Calculated properties

Compound; Symmetry; Case; Method; Remark; Result
BaCd2P2; P-3m1; at 300 K; r2SCAN+rVV10; -; "a-axis κ_ph within one 100 nm crystallite 3.7 W/m·K; intragranular κ_lat along the b axis (grain size 100 nm) 3.7 W/m·K; intragranular κ_lat along the c axis (grain size 100 nm) 2.9 W/m·K"
double perovskite LiSr2ReO6; I4/m, tetragonal; -; r2SCAN; without LO-TO splitting; highest optical phonon frequency at Γ 836 cm⁻¹
orthorhombic K2PdS2; Immm, orthorhombic; at 600 K; r2SCAN; -; "a-axis κ_ph within one 100 nm crystallite 2.8 W/m·K; intragranular κ_lat along the b axis (grain size 100 nm) 0.79 W/m·K; intragranular κ_lat along the c axis (grain size 100 nm) 0.77 W/m·K"
Ba2MnSi2O7; P-421m; -; r2SCAN+U; -; "largest phonon frequency in the Brillouin zone 1045 cm⁻¹; highest longitudinal-optic mode frequency at the Brillouin zone centre 1041 cm⁻¹; centroid of the phonon DOS 398 cm⁻¹; Debye temperature Θ_D based on the mean phonon frequency ⟨ω⟩ 764 K; widest phononic band gap 170 cm⁻¹; zero-point energy 74.1 meV per atom"